DFT results

EuSn2Ge3 in Pbcm; PBE+U; formation energy per atom: -0.1 eV/atom
ordered Sc0.8In0.2N in R-3m, -2% biaxial strain in the (0001) plane; PBE; length of lattice vector a: 3.166 angstrom; cell length c: 39.65 angstrom; density: 5.279 g/cm^3; ⟨dNN⟩: 2.245 angstrom; min. In–1NN distance: 2.306 angstrom; longest center-to-vertex distance in the In coordination polyhedron: 2.306 angstrom
B3N2P in Imm2; mBJ; calculated band gap Eg: 1.7 eV
CsCl-type iron monosilicide; r2SCAN; formation energy per atom: -0.3 eV/atom; vs experiment: FeSi (P213): formation enthalpy = -78.5 kJ/mol (298 K)